Calculated properties

1. TaW2B (Cmcm), (151) surface: DFT (PBEsol) γ$_{surf}$ 3.92 J/m²
2. orthorhombic Ca$_{4}$GeSi (Cmmm), (100) surface plane: r2SCAN meta-GGA γ$_{surf}$ 0.56 J/m²
3. monoclinic BiLa$_{9}$P$_{6}$S$_{2}$ (P2/m), (102) surface plane: r2SCAN meta-GGA γ$_{surf}$ 0.83 J/m²
4. tetragonal MgTe$_{2}$Zn (P$\bar{4}$m2), (112) surface plane: r2SCAN+rVV10 γ$_{surf}$ 0.44 J/m²